DFT results

amorphous InGaZnO₄, O atom (bonded to 1 Ga and 2 Zn; 2.48 Å from the defect) at an O vacancy (charge +2; the missing O was bonded to 3 In and 1 Zn; nearest metals Zn at 1.7 Å, In at 2.2 Å, In at 2.3 Å, Ga at 3.1 Å and Ga at 3.3 Å) by r²SCAN (remark: not checked against measurements; a learned potential made the glass; includes a lasting rearrangement of the glass; without the cell's charged background, about 0.2 eV higher per unit of positive charge; with the core hole its sign may differ) -> O 1s XPS binding energy shift (initial-state approximation) referenced to the mean of all O sites in the defect-free film 0.47 eV, ΔE_B(O 1s, initial state) with respect to the same site in the defect-free cell 0.10 eV
amorphous SiO₂ with 4.1 OH/nm², inhibitor layer of isopropanol (bound by iPrOH → C3H7O* + H*, opening a bond of the surface), 1.45 nm² cell by ωB97M-V//r2SCAN+rVV10 (remark: r2SCAN+rVV10 missed its lab check on layers' densities and losses; one patch of a glass that a learned potential made; sensitive to the site; the slab has a lower form; this layer may not form) -> reaction energy per additional molecule on increasing the coverage from 0 to 0.7 nm⁻² -1.42 eV